DFT results

Mn8Ru4Si3Ge (P-43m)
functional: vdW-DF
remark: doubtful: it includes the strain energy of another functional's geometry
energy of mixing from Mn2RuSi and Mn2RuGe in the F-43m structure: 2.099 meV/atom